{"formula": "TiNbB2", "sg": "Amm2", "xc": "r2SCAN", "shear modulus of elasticity [GPa]": 199, "E-modulus [GPa]": 469}
{"formula": "titanium(0001) (P6_3/mmc)/antimony trisulfide (101) (Pnma) interface", "xc": "r2SCAN+rVV10 with HSE06 band edges", "remark": "this method failed a lab check: a barrier's change between two metals on one substrate", "electron Schottky barrier [eV]": 0.829, "hole Schottky barrier [eV]": 0.956}